Ag2CdZn3Ga2S8 (P1, no. 1), +3% uniaxial strain along [010]
functional: HSE
calculated smallest direct gap: 2.636 eV

CaCo2Ge2 (I4/mmm, no. 139)
functional: AM05
calculated band gap: 0.00 eV

NiCo6Ag (P4/mmm)
functional: GGA-PBEsol
elastic constant C44: 136.8 GPa
Poisson's ratio (Hill average): 0.302
longitudinal speed of sound in a polycrystal: 5.972 km/s
transverse speed of sound in a polycrystal: 3.178 km/s
elastic Debye temperature: 472.5 K

Co9ZnGa2 (P4/mmm, no. 123), at 12 GPa
functional: GGA-PBEsol
density of states within about 0.4 eV of the Fermi level: 1.442 states/eV per atom
spin polarisation near the Fermi level: -65.05 %
largest spin moment on one atom: 1.505 μB